First-principles data

- MgO(100) with 2 F substituted for each O at 11.4 per nm², from the bare surface, recoil ejection of MgF4 from the surface, kick along the outward normal to the group MgF4 as a whole with ligands that it shared with its neighbours, which has 1 Mg-F and 7 F-Mg bonds to the surface and whose Mg lies 0.45 Å below the highest atom, 1.41 nm² cell at 0 K: r2SCAN d(Mg–F) for the bond to the surface before the kick 1.96 Å, mean F–Mg anchoring bond length, pre-kick 2.03 Å, mean magnesium-fluorine bond length within the group before the kick 1.94 Å, net Bader (AIM) charge on the group in the pre-recoil state -1.74 e, q_Bader of the kicked Mg (before the kick) 1.71 e, mean partial charge from Bader analysis on the fluorine attached to it before momentum transfer -0.88 e